Calculated properties

Crystal & Case & Theory & Remark & Result \\
\hline
bilayer of WSSe (Se-W-S from the bottom) on WSSe (S-W-Se from the bottom) in AbA CbC stacking & sites lettered from the bottom, anions in capitals & optB86b-vdW & not checked against measurements & VBM energy with the top-side vacuum level set to zero -5.886 eV; CBM vs. vacuum (top surface) -4.374 eV \\
vertical heterostructure of one PtSe$_{2}$ monolayer on one polar α-In$_{2}$Se$_{3}$-type Ga$_{2}$Se$_{3}$ monolayer & 1×1 on 1×1 cells, the polar layer strained to fit, the polar layer's dipole away from PtSe2, which lies on its sixfold side & rev-vdW-DF2 with spin-orbit coupling & not checked against measurements & VBM relative to the vacuum level above (at 0.31 of the way from Γ to K) -5.602 eV; share of the VBM partial charge density in layer 1 from the bottom 21 %; share of the VBM partial charge density in layer 2 from the bottom 79 %; vacuum-aligned CBM (top-side vacuum, 0.96 of the way from Γ to M) -5.115 eV; layer 1 contribution to the CBM (layers counted from the bottom) 92 %; layer 2 contribution to the CBM (layers counted from the bottom) 8 % \\
3-layer stack of GaS in AbbA CaaC AccA stacking & sites lettered from the bottom, anions in capitals & rev-vdW-DF2 with spin-orbit coupling & not checked against measurements & VBM relative to the vacuum level above (at 0.13 of the way from Γ to K) -5.994 eV; share of the VBM partial charge density in layer 1 from the bottom 26 %; share of the VBM partial charge density in layer 2 from the bottom 51 %; share of the VBM partial charge density in layer 3 from the bottom 23 %; E$_{CBM}$ at Γ w.r.t. the vacuum above the top surface -4.138 eV; layer 1 contribution to the CBM (layers counted from the bottom) 29 % \\
180°-twisted heterobilayer of PtSe$_{2}$ atop HfSe$_{2}$ with the stacking sequence AbC AcB & sites lettered from the bottom, anions in capitals, strained to a common lattice & HSE06 on r2SCAN+rVV10 geometries & not checked against measurements & E$_{v}$(Γ) vs. top-surface vacuum level -6.034 eV; share of the VBM partial charge density in layer 1 from the bottom 89 %; share of the VBM partial charge density in layer 2 from the bottom 11 %; CBM energy at the M point referenced to the top-surface vacuum level -4.892 eV; layer 1 contribution to the CBM (layers counted from the bottom) 99 %; layer 2 contribution to the CBM (layers counted from the bottom) 1 % \\
antiparallel PtS$_{2}$ homobilayer with the stacking sequence AbC AcB & at -4% biaxial strain, sites lettered from the bottom, anions in capitals & rev-vdW-DF2 & not checked against measurements & VBM energy with the top-side vacuum level set to zero -6.010 eV; CBM vs. vacuum (top surface) -4.891 eV \\
NbOI$_{2}$-type NbOBr$_{2}$ monolayer & at +1% biaxial strain, relaxed from a polar start & DFT-r2SCAN & not checked against measurements & VBM energy with the top-side vacuum level set to zero -5.919 eV; CBM vs. vacuum (top surface) -4.748 eV \\
polar AbA BcB configuration of parallel bilayer MoSe$_{2}$ & sites lettered from the bottom, anions in capitals & optB86b-vdW & not checked against measurements & VBM energy with the top-side vacuum level set to zero -5.344 eV; CBM vs. vacuum (top surface) -4.138 eV \\
stack of α-In2Se3-type Ga2Se3 (fourfold side down), α-In2Se3-type Ga2Se3 (fourfold side down) and α-In2Se3-type Ga2Se3 (fourfold side up) (bottom to top) in AbBcA BaAcB AcBbA stacking & sites lettered from the bottom, anions in capitals & DFT (LDA) & not checked against measurements; rough, as the gap is nearly or fully closed & VBM energy with the top-side vacuum level set to zero -4.906 eV; CBM vs. vacuum (top surface) -4.842 eV \\
5-layer stack of WS2 in AbA CaC AbA CaC AcA stacking & sites lettered from the bottom, anions in capitals & rev-vdW-DF2 with spin-orbit coupling & not checked against measurements & E$_{v}$(Γ) vs. top-surface vacuum level -5.324 eV; share of the VBM partial charge density in layer 1 from the bottom 6 %; share of the VBM partial charge density in layer 2 from the bottom 27 %; share of the VBM partial charge density in layer 3 from the bottom 42 %; share of the VBM partial charge density in layer 4 from the bottom 22 %; share of the VBM partial charge density in layer 5 from the bottom 4 % \\
3-layer stack of H-MoTe2 in AbA BcB CbC stacking & sites lettered from the bottom, anions in capitals & DFT (LDA) & not checked against measurements & VBM energy with the top-side vacuum level set to zero -5.002 eV; CBM vs. vacuum (top surface) -4.197 eV \\
5-layer stack of MoS2 in AbA CaC BcB CaC AbA stacking & sites lettered from the bottom, anions in capitals & rev-vdW-DF2 with spin-orbit coupling & not checked against measurements & E$_{v}$(Γ) vs. top-surface vacuum level -5.596 eV; share of the VBM partial charge density in layer 1 from the bottom 8 %; share of the VBM partial charge density in layer 2 from the bottom 27 %; share of the VBM partial charge density in layer 3 from the bottom 30 %; share of the VBM partial charge density in layer 4 from the bottom 27 %; share of the VBM partial charge density in layer 5 from the bottom 8 % \\
0°-aligned BN/BN bilayer (bottom layer Ab, top layer Bc) & at +1% biaxial strain, sites lettered from the bottom, anions in capitals & DFT (LDA) & not checked against measurements & VBM energy with the top-side vacuum level set to zero -6.019 eV; CBM vs. vacuum (top surface) -1.750 eV \\